Simulation summary

Compound  Space group  Case  Theory  Remark  Result
hexacoordinate site on the (100) face of ScF₃  -  reaction Sc* + 3 F* + CH3OH(g) → Sc vacancy + ScF2(OCH3)(g) + HF(g) at a top Sc atom (originally bonded to 6 F), 1.62 nm² cell  RPBE//r2SCAN+rVV10  r2SCAN+rVV10 missed its lab check on which materials etch; includes a rearrangement of the surface; the vacancy's form may be peculiar to r2SCAN+rVV10  energy of the overall reaction per atom removed 4.72 eV
two parallel WSi₂N₄ layers sliding from AbBcBbA BcCaCcB to AbBcBbA CaAbAaC registry  -  at -2% biaxial strain, sites lettered from the bottom, anions in capitals  optB86b-vdW  the same calculation in r2SCAN+rVV10 missed its lab check  shear domain wall thickness in the FK model 8.04 nm
RuSi  Pm-3m  Mo on Si's site  optB86b-vdW on r2SCAN geometries  not checked against measurements  Mo impurity formation energy, referenced to bulk Mo and bulk Si 2.56 eV
hydroxylated bixbyite In2O3(111), with 3.4 bridging OH per nm²  -  reaction O-ZnCl* + H2O → O-Zn(OH)* + HCl (co-reactant's ligand exchange; following O-H* + ZnCl2 → O-ZnCl* + HCl; the grafted Zn is bonded to one O and one OH of the surface), 1.78 nm² cell  r2SCAN+rVV10  not checked against measurements  binding energy before reaction (negative if bound) -1.35 eV; net reaction energy including product desorption, from separated reactants to separated products 1.22 eV; reaction energy for the lowest-energy site found, between separated reactants and separated products 1.06 eV
ordered Hf₀.₅Zr₀.₅O₂  Pc  W_Hf–La_Hf pair, an ordered alloy, in its lowest form at each charge  DD-r2SCAN  the supercell may bias an open shell's anisotropy; not checked against measurements  lowest principal value of the force dipole tensor at defect charge q = 0 (positive when it dilates the crystal) 10.9 eV; P_2 (q = 0), elastic dipole tensor eigenvalue with P_1 ≤ P_2 ≤ P_3 (positive for expansion) 14.0 eV; P_1 in the 0 charge state (elastic dipole principal values ordered P_1 ≥ P_2 ≥ P_3, positive for dilatation of the crystal) 18.4 eV
beta-Si₃N₄  -  P_Si–Ge_Si pair, net spin 0 μB at charge -1 and 1 μB at charge -2, in a metastable form at charge -2  HSE06  it has rearranged away from the named sites; one charge is never the lowest (negative U); from an extrapolated curve; such values missed their lab check  energy released on relaxing charge state -2 from the equilibrium geometry of charge state -1 to its own 1.18 eV; mean number of phonons emitted (Huang–Rhys factor) on relaxing in charge state -2 from the charge -1 geometry 27
InGaZnO₄ (amorphous, surface OH: 6.9 nm⁻²)  -  band of the O-H stretch of weakly hydrogen-bonded OH bonded to two Zn (one mode per cell) at the reacting site after the step O-H* + O-MoO2Cl* → (O)2MoO2* + HCl (earlier: MoO2Cl2 binds at O-H and loses Cl as HCl), 1.2 nm² cell  PBEsol  such values missed their lab check in r2SCAN+rVV10; one small patch, and a learned potential made the glass; the product may have lower forms  harmonic vibrational frequency 3645 1/cm
gas-phase reaction of Ru(CH₂CHCHCH₂)(CO)₂ with CH₃CH₂I giving the oxidative-addition product Ru(CH₂CHCHCH₂)(C₂H₅)I(CO)₂  -  -  ωB97M-V//ωB97X-D3(BJ)  this method missed its lab check on activation energies; backside and radical paths weren't searched  activation enthalpy at 298 K relative to the separated reactants on the singlet surface 59.6 kJ/mol
SiH₂Cl₂ adsorbed on fluorinated wurtzite ZnO(0001), with 5.6 bridging F per nm²  -  coverage 0.92 per nm², intact  HSE06-D3//r2SCAN+rVV10  not checked against measurements; the slab has an unscreened polarization field; at best metastable, as a reacted form is lower in r2SCAN+rVV10; a bond of the surface opens  energy of adsorption, negative when adsorption is favorable -1.21 eV
RhCl(PF₃)₂(ads) on Al-precovered Rh(111) with an Al areal density of 11.4 × 10^14 cm⁻²  -  1.57 nm² cell  RPBE//rev-vdW-DF2  the same calculation in rev-vdW-DF2 missed its lab check on clean surfaces; the surface itself rearranges; the layer rearranges into a lower form than its reference; an adsorbed state may be short-lived; it may split as it lands; the search may have missed a lower arrangement of the layer  E_ad (negative = bound) -3.26 eV
C  Fd-3m  N on C's site next to a vacancy of C, net spin 1 μB at charge 0 and 2 μB at charge -1  r2SCAN  may be a broken-symmetry spin state; this method missed its lab check  transition level ε(-1/0) measured from the VBM 2.13 eV; transition level ε(-1/0) measured down from the CBM 2.23 eV
wurtzite GaN  P63mc  Fe on Ga's site next to a vacancy of N, in its lowest form at each charge  DD-r2SCAN  not checked against measurements  relaxation volume for q = +1, E_F at the VBM -0.5 Å3; relaxation volume of the defect with charge +1, electron chemical potential at the CBM 5.5 Å3; dE_f/dε_∥ ((001) biaxial strain, tension positive, charge state +1, E_F = E_VBM) -25 meV/%; minimum ∂E_form/∂ε over orientations, uniaxial tension along [100] with lateral relaxation, charge state +1, Fermi level at E_v -11 meV/%; formation energy change per unit tensile strain under [100] uniaxial stress, highest value over orientations, q = +1, E_F at the valence band maximum -3 meV/%
Zn_Al near the a-Al₂O₃/a-InGa₃Zn₂O₈ interface  -  0.2 Å into the amorphous Al2O3 from interface 2, at a site bonded to 4 O  TASK  one site in one model; one charge is only metastable; the glass itself may hold the carrier; involves a charge at which the stack's own anions bond to each other; the same calculation in HSE06 missed its lab check  +1/0 trap level above the valence band edge of amorphous InGa₃Zn₂O₈ 0.12 eV
reaction CuCl* → Cu* + Cl* on Al-terminated θ-CuAl₂(001) precovered with 5.5 Cu per nm²  -  1.46 nm² cell  harmonic transition-state theory on r2SCAN+rVV10//rev-vdW-DF2  the same calculation in rev-vdW-DF2 missed its lab check on clean surfaces' barriers; the surface itself rearranges; an adsorbed state may be short-lived; the layer has a lower arrangement that the search missed; the layer rearranges into a lower form than its reference; a lower path, on which other bonds change too, may exist  log10(k_rev/s⁻¹) at 300 °C, per site at unit coverages 7.8
a-In-Zn-O (cation ratio In:Zn = 5:1)  -  In atom (bonded to 5 O; 3.52 Å from the defect) at interstitial H (charge +1; as a hydroxyl; nearest metals Zn at 2.4 Å, In at 2.6 Å, Zn at 2.7 Å, In at 2.7 Å and In at 2.8 Å)  r2SCAN  not checked against measurements; a learned potential made the glass; without the cell's charged background, about 0.2 eV higher per unit of positive charge; with the core hole its sign may differ  In 1s XPS binding energy shift (initial-state approximation) referenced to the mean of all In sites in the defect-free film -0.04 eV; In 1s binding energy shift in the initial-state approximation, relative to the same atom without the defect 0.03 eV
a shorted capacitor of polar (Pca21) Hf0.5Zr0.5O2 (001) between Ti-ended TiN(111) electrodes  -  8 cation planes thick, ordered alloy, rock-salt TiN strained to fit the film, abrupt single-domain model, polarization counted from cubic fluorite, with Pt in place of the metal of the electrode's first plane at its top interface, polarized away from the top interface, planes counted from the interface that the polarization points away from  r2SCAN+rVV10  not checked against measurements; an electrode reconstructed; the film became distorted at an interface  local cation–anion polar displacement normal to the interface at cation plane 2 0.12 Å; local cation–anion polar displacement normal to the interface at cation plane 3 0.17 Å; local cation–anion polar displacement normal to the interface at cation plane 4 0.17 Å; local cation–anion polar displacement normal to the interface at cation plane 5 0.17 Å; local cation–anion polar displacement normal to the interface at cation plane 6 0.17 Å; local cation–anion polar displacement normal to the interface at cation plane 7 0.10 Å